Simulation summary

Calculations on the reaction Si-CH3 + H2S → Si-SH + CH4 of one molecule with one Si-CH3 bond in amorphous Si$_{36}$N$_{22}$C$_{28}$H$_{54}$ (SiCN:H, [H] = 39 at.%) (molecule in place ahead of cleavage of one typical 1.86 Å bond, between the attacked Si center with 2 N and 2 C ligands and a leaving C connected to 3 H and 1 Si at 110, 111 and 112 degrees to that bond) with r2SCAN+rVV10 (remark: the glass is a bond-switching model) yield a Si–C distance for the scissile bond (attacked to departing atom) of 1.85 Å, a distance of the molecule's sulfur atom from the attacked silicon atom of 4.73 Å, an internuclear distance r from the transferred H to the S of the attacking molecule of 1.35 Å and a distance of the transferred hydrogen atom from the leaving carbon atom of 6.34 Å.
With r2SCAN+rVV10, we obtain for the reaction Si-C + NH3 → Si-NH2 + H-C of one molecule with one Si-C bond in amorphous silicon oxycarbide with 9% C and no H (modelled as Si42C10O64) (at one 1.96 Å bond picked for a low product, with the attacked Si bonded to 3 O and 1 C, and the leaving C to 4 Si at angles of 105°, 106° and 127° to the bond, with the molecule beside it, before it reacts) (remark: the glass is a bond-switching model; other bonds change too) a Si–C distance for the scissile bond (attacked to departing atom) of 1.92 Å, a distance of the molecule's nitrogen atom from the attacked silicon atom of 3.05 Å, an internuclear distance r from the transferred H to the N of the attacking molecule of 1.02 Å and a distance of the transferred hydrogen atom from the leaving carbon atom of 5.89 Å.
Calculations on the reaction Si-CH3 + HCl → Si-Cl + CH4 of one molecule with one Si-CH3 bond in porous low-k organosilicate glass (SiCOH) with two methyl groups per three Si atoms (simulated as Si$_{27}$C$_{18}$O$_{45}$H$_{54}$) (molecule in place ahead of cleavage of one typical 1.83 Å bond, between the attacked Si center with 3 O and 1 C ligands and a leaving C connected to 3 H and 1 Si at 110, 110 and 112 degrees to that bond) with r2SCAN+rVV10 (remark: the glass is a bond-switching model) yield a Si–C distance for the scissile bond (attacked to departing atom) of 1.83 Å, a distance of the molecule's chlorine atom from the attacked silicon atom of 4.80 Å, an internuclear distance r from the transferred H to the Cl of the attacking molecule of 1.30 Å and a distance of the transferred hydrogen atom from the leaving carbon atom of 3.70 Å.
With r2SCAN+rVV10, we obtain for the reaction Si-C + H2O → Si-OH + H-C of one molecule with one Si-C bond in amorphous SiBCN with 8% H (modelled as Si28B24N54C8H10) (at one 1.82 Å bond picked for a low transition state, with the attacked Si bonded to 3 N and 1 C, and the leaving C to 1 B and 2 Si at angles of 106° and 133° to the bond, with the molecule beside it, before it reacts) (remark: the glass is a bond-switching model; other bonds change too) a Si–C distance for the scissile bond (attacked to departing atom) of 1.83 Å, a distance of the molecule's oxygen atom from the attacked silicon atom of 3.09 Å, an internuclear distance r from the transferred H to the O of the attacking molecule of 0.99 Å and a distance of the transferred hydrogen atom from the leaving carbon atom of 1.98 Å.
Calculations on the reaction Si-CH3 + NH3 → Si-NH2 + CH4 of one molecule with one Si-CH3 bond in organosilicate glass (SiCOH) with one methyl group to three Si (modelled as Si30C10O55H30) (at one 1.83 Å bond picked as typical, with the attacked Si bonded to 3 O and 1 C, and the leaving C to 3 H and 1 Si at angles of 109°, 111° and 112° to the bond, with the molecule beside it, before it reacts) with r2SCAN+rVV10 (remark: the glass is a bond-switching model) yield a Si–C distance for the scissile bond (attacked to departing atom) of 1.83 Å, a distance of the molecule's nitrogen atom from the attacked silicon atom of 3.94 Å, an internuclear distance r from the transferred H to the N of the attacking molecule of 1.02 Å and a distance of the transferred hydrogen atom from the leaving carbon atom of 3.84 Å.